Calculated properties

1. 4H-SiC, phosphorus substituting for carbon adjacent to vanadium substituting for silicon, 4H polytype, charge +1, spin 1/2, on the quasi-cubic site of C and the quasi-cubic site of Si, about Cs symmetry, nucleus: V with 4 C at 1.89 to 2.40 Å, 1 P at 2.31 Å and 1 Si at 2.63 Å, part of the defect and with the most spin: r²SCAN on HSE06 geometries (remark: not checked against measurements) ⁵¹V quadrupolar coupling constant 4.98 MHz